Simulation summary

hydroxylated rutile SnO2(110), with 4.7 terminal OH and 4.7 bridging OH per nm², adsorbed product of the step (O)2Sn(NMe2)2* + H2O → (O)2Sn(NMe2)(OH)* + HNMe2 (earlier: Sn(NMe2)4 binds at O-H and loses NMe2 as HNMe2, then the grafted group loses NMe2 as HNMe2 to another O-H), coverage 0.78 per nm² by r2SCAN on r2SCAN+rVV10 geometries (remark: one NMe2 had taken a further hydrogen beforehand, which the equation doesn't show; the product may have lower forms) -> shift of the vacuum level by the adsorbate (relative to the adsorbate-free surface) -0.56 eV
hydroxylated monoclinic HfO₂(1̄11) surface (2.3 terminal OH/nm², 2.3 bridging OH/nm²), intact adsorbed SiBr4, surface coverage 0.76 nm⁻² by r2SCAN on r2SCAN+rVV10 geometries (remark: partly dissociated, with a bond stretched by over 18%; at best metastable, as a reacted form is lower) -> shift of the vacuum level by the adsorbate (relative to the adsorbate-free surface) 0.56 eV